Calculations on Na substituting for Te in hexagonal GaTe (P63/mmc) (1 in 16) with vdW-DF3-opt1 (remark: doubtful: it includes the strain energy of another functional's geometry) yield a substitution energy of 1.24 eV. With r2SCAN, we obtain for C on the O site (C_O) (site 3 of 4) in LaTaO4 (Cmc21) (1 in 16) (remark: doubtful: it includes the strain energy of another functional's geometry) a substitution energy of 8.83 eV. With vdW-DF2, we obtain for Ga on the Pt site (Ga_Pt) in PtTe2 (C2/m) (1 in 12) (remark: doubtful: it includes the strain energy of another functional's geometry) a substitution energy of 0.37 eV. Calculations on Sn on the Ti site (Sn_Ti) in TiGaF6 (R-3) (1 in 4) with TM (remark: doubtful: it includes the strain energy of another functional's geometry) yield a substitution energy of 3.27 eV. Calculations on Sn substituting for Mg in SrMgCu2Si2 (P-3m1) (1 in 4) with PBEsol yield a substitution energy of 1.34 eV. With r2SCAN, we obtain for C on the S site (C_S) (site 8 of 8) in ZnS (P3m1) (1 in 24) a substitution energy of 6.30 eV. With r2SCAN, we obtain for Au substituting for Pb in galena (PbS) (Fm-3m) (1 in 16) (remark: doubtful: it includes the strain energy of another functional's geometry) a substitution energy of 1.98 eV. Calculations on Si on the Al site (Si_Al) in Y3ZnAl2 (P4/mmm) (1 in 8) with BEEF-vdW yield a substitution energy of -0.11 eV. Calculations on Bi substituting for Si (next to 1 Ir, 7 Nb and 1 Si) in Nb2IrSi2 (C2/m) (1 in 12) with PET-OMAD-S (machine-learned potential) yield a substitution energy of 2.89 eV. With LDA, we obtain for Si substituting for P in CsGaP (Immm) (1 in 10) (remark: doubtful: it includes the strain energy of another functional's geometry) a substitution energy of 1.62 eV. Calculations on Mn on the Cu site (Mn_Cu) in CuAl2O4 (I41/amd) (1 in 4) with PBEsol yield a substitution energy of -2.21 eV. Calculations on Ti on the Nb site (Ti_Nb) in CuAu-type NbIr (1 in 16) with MACE-MPA-0 (machine-learned potential) yield a substitution energy of -0.41 eV.